Calculated properties

r2SCAN run on tetragonal LiGaGe2N4 (I-4) finished: atomic volume = 11 Å^3/atom
HSE06 run on orthorhombic TmWB4 (Pbam) (remark: 4f levels left out) finished: theoretical band-gap energy = 0.4 eV
r2SCAN+U with the gap of HSE06, with independent particles run on monoclinic VMoO5F (Pc) finished: extinction coefficient k of the film at 248 nm = 1.31, film n at 248 nm = 2.97
r2SCAN run on hexagonal Zr3B4Se (P-6m2) finished: enthalpy of formation = -1.1 eV atom⁻¹
HSE06 run on orthorhombic BaCu2O4 (Fmmm), temperature: 300 finished: phonon thermal conductivity along c at 300 K from Boltzmann transport calculations with the HSE06 hybrid functional = 3.60 W/(m K)
r2SCAN run on cubic HfRh3B (Pm-3m) finished: atomic volume = 14 Å^3/atom
r2SCAN+rVV10 run on trigonal ScIn7N8 (P3m1) finished: magnetic moment per atom = 0.0 μ_B/atom
r2SCAN+rVV10 run on tetragonal HgZnTe2 (I-42d) finished: calculated density = 6.94 g/cc, energy relative to competing phases = 3 meV per atom, atomisation energy per atom = 2.20 eV atom⁻¹